Ti2TaGeSi5 (C2); HSE06; density of states within about 0.2 eV of the Fermi energy 0.231 states/eV per atom
Hf2CoN (Cmcm); PBEsol; density of states within about 0.2 eV of the Fermi energy 0.702 states/eV per atom
HfNbC2 (R-3m); LDA+SOC; density of states within about 0.2 eV of the Fermi energy 0.326 states/eV per atom; average Fermi velocity 6.156 10⁵ m/s
W3S2Se4 (P3m1), on the lattice of Pt3S2Se4; HLE17; density of states within about 0.2 eV of the Fermi energy 0.654 states/eV per atom
ZrCo3Si2 (P6/mmm); BEEF-vdW; density of states within about 0.2 eV of the Fermi energy 0.632 states/eV per atom
NbWVC3 (Cm); BEEF-vdW; density of states within about 0.2 eV of the Fermi energy 0.637 states/eV per atom
BaPdP (P-6m2); r²SCAN+rVV10; density of states within about 0.2 eV of the Fermi energy 0.493 states/eV per atom; average Fermi velocity 5.305 10⁵ m/s
Sc2Ni2Pb (Immm); PBEsol; density of states within about 0.2 eV of the Fermi energy 0.609 states/eV per atom; G_VRH 25.18 GPa; isotropic Young's modulus in the Voigt–Reuss–Hill (VRH) scheme 70.05 GPa; Poisson's ratio from the Hill-averaged bulk and shear moduli 0.391; longitudinal wave speed c_L in a polycrystal 4.200 km/s; transverse sound velocity v_t of the polycrystalline aggregate 1.776 km/s